DFT results

When a (0001)-oriented surface of rhombohedral mercury thallium oxide HgTl2O (R3m) is calculated with r2SCAN+rVV10, the semi-local DFT electron affinity (EA) is 4.37 eV and the semilocal ionization energy is 4.95 eV.